At the BEEF-vdW on rescaled rev-vdW-DF2 geometries level, Mo_Si in NbSi$_{2}$(10$\bar{1}$2) (Si-terminated, top-plane site) (Mo does not stay on-site when relaxed) (remark: the same calculation in rev-vdW-DF2 missed its lab check on pure metals) shows a reaction energy ΔE for host + Mo(s) → Mo-substituted host + Si(s) of 2.29 eV and an energy change on moving the impurity to this site from an equivalent site 4.1 Å below the surface of 0.10 eV. According to BEEF-vdW on rescaled rev-vdW-DF2 geometries, Zn in place of one Co atom 1.9 Å below the ferromagnetic Co(0001) surface (remark: the same calculation in rev-vdW-DF2 missed its lab check on pure metals) has an E$_{sub}$ (Zn from Zn(s), Co to FM Co(s)) of 0.32 eV and an energy change on moving the impurity to this site from an equivalent site 4.0 Å below the surface of 0.11 eV. At the RPBE on rescaled rev-vdW-DF2 geometries level, one O solute atom at a substitutional site 5.2 Å under the FM Ni(100) surface (O does not stay on-site when relaxed) (remark: the same calculation in rev-vdW-DF2 missed its lab check on pure metals) shows a ΔE$_{subst}$ with H$_{2}$O(g) → O + H$_{2}$(g) as the O source and ferromagnetic Ni(s) as the Ni sink of 3.30 eV. According to BEEF-vdW on rescaled rev-vdW-DF2 geometries, the Si-terminated NiSi$_{2}$(111) surface with one Si atom at 4.6 Å depth replaced by In (remark: the same calculation in rev-vdW-DF2 missed its lab check on pure metals) has a formation energy of substitutional In at the Si site relative to InH$_{3}$(g) − 3/2 H$_{2}$(g) and Si(s) of -1.05 eV. According to BEEF-vdW on rescaled rev-vdW-DF2 geometries, Hf_Si in the topmost plane of tetragonal WSi$_{2}$(112) (Si termination) (remark: the same calculation in rev-vdW-DF2 missed its lab check on pure metals) has a reaction energy ΔE for host + Hf(s) → Hf-substituted host + Si(s) of -0.10 eV and an energy change on moving the impurity to this site from an equivalent site 4.4 Å below the surface of -1.41 eV. At the BEEF-vdW on rescaled rev-vdW-DF2 geometries level, one rhodium atom incorporated on the nickel sublattice of NiSi at 1.7 Å below the Ni/Si-terminated (111) face (b < a < c setting) (remark: the same calculation in rev-vdW-DF2 missed its lab check on pure metals) shows an E$_{sub}$ (Rh from Rh(s), Ni to FM Ni(s)) of -0.48 eV and an energy change on moving the impurity to this site from an equivalent site 4.0 Å below the surface of -0.01 eV. According to rev-vdW-DF2, O in place of one Al atom 2.1 Å below the Al/Ru-terminated RuAl(110) surface (O relaxes off the site) (remark: this method missed its lab check on pure metals) has a substitutional formation energy E$_{f}$ (μ_O from gaseous H$_{2}$O minus H$_{2}$, μ_Al from bulk solid Al) of 4.33 eV and an energy change on moving the impurity to this site from an equivalent site 4.2 Å below the surface of -0.21 eV. At the BEEF-vdW on rescaled rev-vdW-DF2 geometries level, Sn in place of one Ta atom 4.0 Å below the Al-terminated Al3Ta(110) surface (Sn relaxes off the site) (remark: the same calculation in rev-vdW-DF2 missed its lab check on pure metals) shows a substitutional energy of Sn at the Ta site (reference states: crystalline α-Sn and Ta) of 2.92 eV. At the RPBE on r2SCAN geometries level, amorphous Ru$_{50}$Ta$_{50}$ with one Ru atom replaced by Hf (site-averaged) (remark: not checked against measurements; a learned potential made the glass; only 2 sites gave a value) shows a substitution energy with bulk Hf and bulk Ru as reference states of 0.54 eV. At the r2SCAN+rVV10 on rescaled rev-vdW-DF2 geometries level, Br in place of one Cu atom 3.6 Å below the Cu(100) surface (remark: the same calculation in rev-vdW-DF2 missed its lab check on pure metals) shows a substitutional formation energy E$_{f}$ (μ_Br from gaseous HBr minus 1/2 H$_{2}$, μ_Cu from bulk solid Cu) of 2.59 eV and an energy change on moving the impurity to this site from an equivalent site 5.4 Å below the surface of 0.13 eV. According to r2SCAN+rVV10 on rescaled rev-vdW-DF2 geometries, As in place of one Mo atom 4.0 Å below the stepped Mo(321) surface (remark: the same calculation in rev-vdW-DF2 missed its lab check on pure metals) has a formation energy of substitutional As at the Mo site relative to AsH$_{3}$(g) − 3/2 H$_{2}$(g) and Mo(s) of -0.15 eV. According to BEEF-vdW on rescaled rev-vdW-DF2 geometries, Mo in place of one Sc atom 4.8 Å below the Sc-terminated ScSi(010) surface (axes c < a < b) (remark: the same calculation in rev-vdW-DF2 missed its lab check on pure metals; run without spin, though it may be magnetic) has a reaction energy ΔE for host + Mo(s) → Mo-substituted host + Sc(s) of 1.36 eV.